According to HSE06 on r2SCAN+rVV10 geometries, AlN with dual cation substitution by Mg (12.5%) and W (4.17%) in the layered-hexagonal (h-BN-type) phase, layers held planar (fully relaxed, single Al40Mg6W2N48 SQS) (remark: not checked against measurements) has a total energy relative to the wurtzite structure of 129.3 meV per formula unit.

According to LC-ωPBE-D3(BJ)/SMD//B3LYP-D4, hydrolysis of the Cd–S bond in the CdS cluster model Cd(OH)(H2O)2-SH by H2O in aqueous solution (model with 3 extra explicit waters, bond hydrolysis in pure water) (remark: this method missed its lab check; includes the metal's uptake of water; the metal may hold too few waters) has a ΔG of the reactant complex vs. separated reactants (25 °C) of -1.8 kJ mol⁻¹, a transition-state Gibbs energy with respect to the separated reactants (Cd–S scission, 25 °C) of 60.9 kJ mol⁻¹ and a relative Gibbs energy of the post-reaction complex (25 °C, separated reactants as zero) of 58.4 kJ mol⁻¹.

At the harmonic transition-state theory on RPBE//rev-vdW-DF2 level, Ir(cod)(a) → Ir(cyclo[CH2CH2CHCHCH2CHCHCH])(a) + H(a) on the Ir(100) facet (cod: 1,5-cyclooctadiene) shows a log10 k_f(200 °C) in s⁻¹ of 2.0, a log10 k_f(300 °C) in s⁻¹ of 3.9, a log10 k_f(400 °C) in s⁻¹ of 5.2 and a log10 of the reverse rate coefficient in s⁻¹ per surface site at 300 °C, for unit coverages of the reacting species of 3.6.

At the HSE06-D3(BJ)//r2SCAN+rVV10 with a ωB97M-V cluster correction level, the reaction O-Si(SiCl3)Cl2* + Me2NNH2 → O-Si(SiCl3)Cl(NHNMe2)* + HCl (co-reactant's ligand exchange; following O-H* + Si2Cl6 → O-Si(SiCl3)Cl2* + HCl; the grafted Si is bonded to one O of the surface; SiCl3 = trichlorosilyl) on (101)-oriented alpha-cristobalite SiO2 with a silanol number of 4.9 OH/nm2 (all single silanols) (periodic cell with a 1.63 nm² cross section) (remark: r2SCAN+rVV10 missed its lab check on barriers; a higher saddle may lie on the way; no saddle was found) shows an activation energy E_a measured from the adsorbed state of 0.84 eV.

According to HSE06 on r2SCAN geometries, an O atom (bonded to 1 In and 3 Zn; 3.66 Å from the defect) at interstitial H (charge -1; as a hydroxyl; nearest metals Zn at 2.6 Å, In at 2.7 Å, Ga at 2.8 Å, Zn at 2.8 Å and In at 2.8 Å) in a-In–Ga–Zn–O with cation ratio In:Ga:Zn = 5:1:6 (remark: such values missed their lab check; a learned potential made the glass; it may ionize in a larger cell; metals trap two of the electrons, and in HSE06 such forms are almost never as stable as charge +1) has a nuclear quadrupole coupling constant C_Q of ¹⁷O of 3.73 MHz.

According to rev-vdW-DF2, the reaction Ti(N(CH3)2)3Cp(g) + 2 SiH4(g) → TiSi2(s) + CpH(g) + 3 CH3NCH2(g) + 5 H2(g) (remark: this method missed its lab check, putting depositions too far uphill) has a ΔE_el for the reaction of 3.88 eV, a Δ_rG at 200 °C, p_i = 1 bar for every gas of -0.57 eV, a Δ_rG at 300 °C, p_i = 1 bar for every gas of -1.37 eV and a Δ_rG at 400 °C, p_i = 1 bar for every gas of -2.18 eV.

According to DD-RSH-CAM, a Re-for-Ga substitution (ReGa) in ordered Ga0.125Al0.875N (Cm) (chemically ordered alloy) has a highest stable charge q of 4 e.

At the LAK on r2SCAN geometries level, an O atom (bonded to 2 Ga and 1 Zn; 3.00 Å from the defect) at an O vacancy (charge 0; the missing O was bonded to 2 In, 1 Ga and 1 Zn; nearest metals Zn at 1.4 Å, In at 1.8 Å, In at 2.3 Å, Ga at 2.7 Å and Ga at 3.8 Å) in amorphous In-Ga-Zn oxide (In:Ga:Zn = 2:3:1) (remark: such values missed their lab check; a learned potential made the glass) shows a nuclear quadrupole coupling constant C_Q of ¹⁷O of 6.16 MHz.

According to r2SCAN with semicore states, a Ga atom (bonded to 5 O at 1.86 to 2.23 Å) in a-GaZnO (Ga:Zn = 1:1) (sample 4, generated by quenching, no defect introduced) (remark: such values missed their lab check; a learned potential made the glass) has a quadrupole interaction constant C_Q of the ⁷¹Ga nucleus of -17.8 MHz.

At the HSE level, a Lu-for-Hf substitution adjacent to a Nb-for-Hf substitution (LuHf–NbHf) in monoclinic hafnium oxide (charge +1, spin 1/2, about C1 symmetry, nucleus: Nb with 7 O at 1.89 to 2.25 Å, part of the defect, 3.7 Å from the atom with the most spin) (remark: transition-metal guests' couplings missed their lab check) shows a principal component of A(⁹³Nb) with the smallest absolute value of -1.20 MHz, a ⁹³Nb principal hyperfine coupling constant of intermediate magnitude of -2.13 MHz, a largest-magnitude principal value of the ⁹³Nb hyperfine tensor of -2.43 MHz and a core contribution to the ⁹³Nb Fermi contact term of 0.08 MHz.

At the ωB97X-D3(BJ) (ωB97X-V for some structures) level, the gas-phase ligand exchange WHCl4 + SiH4 → WH2Cl3 + SiH3Cl shows a molar activation entropy from infinitely separated reactants along the doublet reaction path at 1 bar and 298 K of -157.4 J/(mol K) and a zero-point energy correction to the activation enthalpy from separated reactants (doublet pathway) of 7.2 kJ mol⁻¹.

At the RPBE on rescaled rev-vdW-DF2 geometries level, Mn substituting for one Cu atom at a depth of 5.4 Å in Cu(100) (remark: the same calculation in rev-vdW-DF2 missed its lab check on pure metals) shows a substitution energy relative to an isolated Mn atom and bulk Cu of -2.96 eV.

According to HSE06 ΔSCF on r2SCAN geometries, a Li-for-Ga substitution adjacent to a Sn-for-Ga substitution (LiGa–SnGa) in wurtzite gallium nitride (P6_3mc) (charge -1, atom: Li with 4 N at 2.00 to 2.05 Å, part of the defect) (remark: such values missed their lab check, which had only other elements) has a Li 1s XPS chemical shift vs. Li on the Ga site (q = -2) of 0.43 eV.

At the HSE level, a Ga interstitial defect (Ga_i) in fluorite calcium fluoride (most stable configuration on the diffusion path) (remark: depends on the cell's size; not checked against measurements) shows a trace of the relaxation volume tensor for q = +3, E_F at the VBM of 34.7 Å³ and a relaxation volume ΔV_rel of the +3 charge state, Fermi energy at the conduction band edge of 71.3 Å³.

At the r2SCAN with HSE06 band edges level, a Fe-for-Al substitution (FeAl) in ordered In0.25Al0.75P (P-43m) (chemically ordered alloy) (remark: not converged with the cell's size; less sure for a partly filled d or f shell; a charge may not be stable; the host's gap may be too narrow; this method missed its lab check) shows an ε(+/0) − E_v of 0.09 eV and an E_c − ε(+/0) of 2.31 eV.

According to HSE06 on r2SCAN geometries, interstitial Li at the threading screw (c-type) dislocation in AlN (P63mc) (Burgers vector [0001], line along [0001], lowest core structure found, one defect per 10.0 Å of line) (remark: the same calculation in r2SCAN missed its lab check in Si; the core shifts or is rebuilt, so it depends on the defects' spacing) has a dislocation binding energy of the defect with charge +1, positive if attractive of 2.78 eV.

According to LAK on r2SCAN geometries, an In atom (bonded to 5 O; 3.99 Å from the defect) at an O vacancy (charge 0; the missing O was bonded to 1 In, 1 Ga and 2 Zn; nearest metals In at 1.6 Å, Ga at 1.9 Å, Zn at 2.1 Å, Zn at 2.1 Å and Zn at 3.5 Å) in a-In–Ga–Zn–O with cation ratio In:Ga:Zn = 1:3:6 (remark: such values missed their lab check, which had only other elements; a learned potential made the glass) has an indium-115 quadrupolar coupling C_Q of 160 MHz.

According to r²SCAN, an O atom (bonded to 2 In and 2 Ga; 3.09 Å from the defect) at interstitial H (charge -1; as H on metal; nearest metals Ga at 1.7 Å, Ga at 1.9 Å, In at 3.3 Å, Ga at 3.4 Å and Ga at 3.4 Å) in a-InGaO (In:Ga = 1:2) (remark: not checked against measurements; a learned potential made the glass; usually not the lowest form at this charge; without the cell's charged background, about 0.2 eV higher per unit of positive charge; with the core hole its sign may differ) has an initial-state contribution to the O 1s binding energy shift from the average over O atoms in the defect-free film of -0.56 eV and an initial-state oxygen 1s core-electron binding energy minus that of the same atom without the defect of -0.20 eV.

At the HSE level, a Hf-for-Ge substitution adjacent to a N-for-O substitution (HfGe–NO) in alpha-quartz germanium dioxide (most stable geometry for each charge state) (remark: the pair may not be bound; not checked against measurements) shows a trace of the relaxation volume tensor for q = -1, E_F at the VBM of 22.1 Å³, a relaxation volume ΔV_rel of the -1 charge state, Fermi energy at the conduction band edge of 13.1 Å³, a rate of change of the formation energy with equibiaxial tensile strain in (001), charge -1, Fermi level at the top of the valence band of -82 meV/%, a rate of change of the formation energy with uniaxial-stress tensile strain along [100], q = -1, Fermi energy at the valence band edge, lowest value over orientations of -60 meV/% and a maximum strain derivative of the defect formation energy over orientations, uniaxial tension along [100], charge state -1, Fermi level at the VBM of 9 meV/%.

At the RPBE on r2SCAN geometries level, La diffusion by exchange with a vacancy in CuAl2 (copper dialuminide) (I4/mcm) (Al-substitutional, in a pair with V_Al, rich limits at Δμ_i = 0 or zero vacancy formation energy, whichever is reached first, without other compounds) (remark: the same calculation in r2SCAN missed its lab check; an upper bound; diffusion in real samples may be far faster) shows an activation energy of diffusion with equilibrium vacancies, Cu-rich of 1.53 eV and an activation energy of diffusion with equilibrium vacancies, Al-rich of 1.76 eV.

At the harmonic transition-state theory on r2SCAN+rVV10//rev-vdW-DF2 level, the dissociation of adsorbed Al(CH3)2Cl into adsorbed Al(CH3)Cl and CH3 on the Al/Ni-terminated NiAl(110) surface bearing 3.2 PF3 per nm² (simulation cell of 0.94 nm² in the surface plane) (remark: the same calculation in rev-vdW-DF2 missed its lab check on clean surfaces' barriers; may be too fast, as any rise to the separated fragments isn't counted) shows a log10 of the reactive sticking probability at 300 °C, assuming no blocking by the layer of -0.1.

At the GGA-PBEsol level, Ca,Ta co-doped antipolar orthorhombic Pbca ZrO2 with 6.25% Ca and 12.5% Ta on the cation sites (fully relaxed, single Zr26Ta4Ca2O64 SQS) (remark: not checked against measurements) shows an energy above the polar orthorhombic phase (Pca2_1) of -8.2 meV per formula unit.

According to DD-RSH-CAM + a hydrogenic model with r2SCAN's band mass, a La-for-Zn substitution (LaZn) in ordered Mg0.5Zn0.5O (Pmc2_1) (chemically ordered alloy) (remark: less sure for a partly filled d or f shell; the host's gap may be too wide; this method missed its lab check) has an ε(+/0) − E_v of 5.65 eV and an E_c − ε(+/0) of 0.08 eV.

According to PBEsol on r2SCAN geometries, a Zr-for-Al substitution (ZrAl) in PtAl2 (platinum dialuminide) (Fm-3m) (rich limits from the elemental reference phases or the onset of spontaneous vacancy formation, neglecting secondary compound phases) (remark: not checked against measurements) has a dissolution energy of Zr from bulk Zr (Pt-rich) of -0.80 eV and a dissolution energy of Zr from bulk Zr (Al-rich) of 0.50 eV.

According to ωB97X-D3(BJ), the gas-phase reaction between WF6 and GeH3 yielding WF5 and GeH3F by abstraction has a ΔS_r(T = 298 K, P = 1 bar) of 44.4 J/(mol K) and a reaction zero-point energy change ΔE_ZPE of 3.5 kJ mol⁻¹.

According to PBEsol on HSE06 geometries, a Cl-for-O substitution adjacent to a Nb-for-Zr substitution (ClO–NbZr) in monoclinic zirconia (charge 0, spin 1, on the O site with 3 Zr at a mean 2.09 Å, about C1 symmetry, nucleus: O with 3 Zr at 2.15 to 2.24 Å and 1 Nb at 2.24 Å, 2.24 Å from the atom with the most spin) has a ¹⁷O Fermi contact term of 1.47 MHz, an A_dip(¹⁷O) (A∥ = A_iso + 2A_dip) of 1.11 MHz, a ¹⁷O quadrupole coupling constant of -1.47 MHz and a site spin magnetisation (Voronoi-cell integration) of 0.047 electrons.

According to GGA-PBEsol, Y-doped polar orthorhombic Hf0.25Zr0.75O2 (Pca2₁) with Y on 12.5% of cation sites and charge-compensating vacancies on 3.12% of O sites (zero external stress, single Zr21Hf7Y4O62 SQS cell, concerted ferroelectric switching via tetragonal geometry) (remark: the same calculation in r2SCAN+rVV10 missed its lab check; a more distorted form of the stress-free polar phase is lower; real films switch at far lower fields) has a theoretical intrinsic coercivity from the steepest slope of the polarization-reversal path, forward of 7.2 MV/cm and a homogeneous-switching coercive field from the path's steepest slope, backward of 7.2 MV/cm.

According to PBEsol ΔSCF on r2SCAN+rVV10 geometries, an S atom (bonded to H and C, and to 2 Ta of the surface) of intact adsorbed EtSH on Ta(110) (clean surface) (at a coverage of 0.81/nm²) (remark: its lab check passed, but had no case like this; at best metastable, as a reacted form is lower) has a S 2p3/2 binding energy (referenced to the Fermi level, calibrated to one measured line) of 163.79 eV.

According to DD-r2SCAN, a F-for-O substitution adjacent to a H interstitial defect (F_O–H_i) in zincite (zinc oxide) (net spin moment: 1 μB for charge +1, 0 μB for charge 0) (remark: one charge is never the lowest (negative U); the pair isn't bound at some charges; one vibration describes it poorly; such values missed their lab check) has a Huang–Rhys factor in charge state +1, starting from the geometry of charge state 0 of 48, a ħΩ (charge +1, +1/0 configuration coordinate) of 25 meV, a Huang–Rhys factor in charge state 0, starting from the geometry of charge state +1 of 63 and a ħΩ (charge 0, +1/0 configuration coordinate) of 20 meV.

According to PBEsol on HSE06 geometries, In on Sn's site next to interstitial H in rutile SnO2 (P42/mnm) (charge +1, spin 1/2, about C1 symmetry, nucleus: Sn with 6 O at 2.00 to 2.17 Å, 2.17 Å from the atom with the most spin) has a site spin magnetisation (Voronoi-cell integration) of -0.005 electrons.

At the r²SCAN level, an O atom (bonded to 3 In and 1 Zn; 2.75 Å from the defect) at an O vacancy holding two H (charge 0; as two H on metals; the missing O was bonded to 4 In; nearest metals In at 2.1 Å, In at 2.2 Å, In at 2.5 Å, In at 2.5 Å and Ga at 3.6 Å) in a-In–Ga–Zn–O with cation ratio In:Ga:Zn = 3:1:2 (remark: such values missed their lab check; a learned potential made the glass) shows a nuclear quadrupole coupling constant C_Q of ¹⁷O of -2.03 MHz and a η (EFG) of 0.66.

According to G0W0@ωB97X-D3(BJ)//ωB97X-D3(BJ), gaseous GeH2F2 (name: difluorogermane) has an ionisation energy of occupied level 7, counted from the highest, degenerate levels grouped of 16.5 eV.